transition-state theory on HSE06-D3(BJ)//r2SCAN+rVV10 gives the reaction GeH3Cl(g) → GeH3* + Cl* (dissociative adsorption; GeH3 goes to the Si rest atom and Cl to the Si adatom) at an adatom and the nearest rest atom (bare Si and bare Si) on 2×2 adatom structure of clean Si(111) (1.54 nm² cell) (remark: r2SCAN+rVV10 missed its lab check on barriers) a log₁₀ of the first-order rate constant for reaction from the adsorbed state, in s⁻¹, at 800 °C of 10.2 and a log₁₀ of the first-order rate constant for reaction from the adsorbed state, in s⁻¹, at 1000 °C of 10.6.